* nitrogen-doped 4H-SiC (P6_3mc) containing 3.0×10²¹ cm⁻³ of substitutional N_Si (6.25% of that sublattice), periodic array of neutral dopants, site beside 4 C (quasi-cubic), at the undoped r2SCAN lattice, site symmetry m, no spin-orbit coupling: DFT-r2SCAN (remark: not checked against measurements; another form is close in energy, and other methods may prefer it; the valence band edge is ill-defined) calculated mean energy of the second-lowest minority-spin impurity band in the gap (above the valence band edge) 1.73 eV, calculated bottom of the second-lowest minority-spin impurity band in the gap (above the valence band edge) 1.33 eV, calculated top of the second-lowest minority-spin impurity band in the gap (above the valence band edge) 2.15 eV, filling of the second-lowest minority-spin impurity band in the gap 0.0 %, share on N of the second-lowest minority-spin impurity band in the gap 40 %, proportion of the second-lowest in-gap impurity band localised on the neighbours of N (minority spin) 29 %